Sr2CoF6 (No. 14) was studied in hybrid DFT (HSE06), where its calculated min. direct gap equals 5.08 eV.